Computed values

| crystal | space group | system | theory | remark | result |
|---|---|---|---|---|---|
| rhombohedral GaAl2B2As5 | R3m | - | SCAN | doubtful: it includes the strain energy of another functional's geometry | formation energy per atom -0.13 eV/atom |
| monoclinic Ta2SnO6 | C2/m | - | MACE-MPA-0 (machine-learned potential) | without LO-TO splitting | highest optical phonon frequency at Γ 792 cm⁻¹ |
| tetragonal Na2InAlS4 | I-4 | - | GGA-PBEsol | - | harmonic average of the effective mass of holes over crystal directions 0.737 m0; modulus of rigidity (Hill average) 10.53 GPa; Young's modulus E in the Hill approximation 28.47 GPa; c11 69.83 GPa; c12 28.75 GPa |
| hexagonal Sc3RhPd2Ga3 | P-62m | - | HSE | doubtful: it includes the strain energy of another functional's geometry | formation energy per atom -1.01 eV/atom |
| orthorhombic CaPb2Hf3O9 | Cmmm | P = 1.5 GPa | GGA-PBEsol | - | calculated minimum direct band gap 3.095 eV |
| triclinic TaCoIrAl5 | P1 | - | MACE-MPA-0 (machine-learned potential) | doubtful: it relaxed to a cell whose proportions differ from the given one's by over 8% | polycrystalline shear wave velocity 2.418 km s⁻¹; Debye temperature (elastic) 332.5 K |
| tetragonal MgZrIrRh | P-42m | - | r²SCAN | - | crystallographic density Dx 10.50 g cm⁻³; average distance from each atom to its closest neighbor 2.748 Å; lattice parameter along the a axis 6.441 Å; c lattice constant 6.263 Å; avg. NN distance at the Ir site (8 neighbors) 2.764 Å |
| C6H16O14 | P-1 | at 8 GPa | r²SCAN | - | harmonic average of the effective mass of holes over crystal directions 1.804 m0 |
| orthorhombic Ba2LaAcO4Br2 | Amm2 | - | B3LYP | - | absorption edge at α = 10 μm⁻¹ 6.067 eV; reflectivity R(λ = 589 nm) 9.735 %; n(589 nm) 1.907; optical constant k at λ = 589 nm 0.000; n(193 nm) 2.561; optical constant k at λ = 193 nm 0.244 |
| W4Ge3Si5 | Cm | +3.6% biaxial strain in the (010) plane, other dimensions held | r²SCAN | - | calculated bandgap 0.00 eV |
| monoclinic Ga2Te2ClBr | Cm | - | revM06 | - | calculated minimum direct band gap 3.623 eV |
| monoclinic C11H7N | P2_1 | (001) plane strained biaxially by +1.5% | rVV10 | - | harmonic average of the effective mass of holes over crystal directions 2.830 m0; E_strained − E_unstrained 0.299 meV atom⁻¹; average in-plane stress (σxx + σyy)/2 (tensile > 0) 0.297 GPa |
| tetragonal NbIr8 | I4/mmm | - | SevenNet-0 (machine-learned potential) | - | modulus of rigidity (Hill average) 63.83 GPa; Young's modulus E in the Hill approximation 179.7 GPa; c11 429.8 GPa; c12 251.2 GPa; c13 288.8 GPa; c33 388.8 GPa |
| cubic BaZrF6 | Fm-3m | - | HSE | - | calculated bandgap 9.19 eV |
| orthorhombic V2Au2Al3Ga | Fmmm | - | GGA-PBEsol | - | electronic density of states near the Fermi level (within about 0.2 eV) 0.630 states/eV per atom |
| CaInBr3 | R3m | on the lattice of CaInCl3 | GGA-PBEsol | - | compression modulus 36 GPa |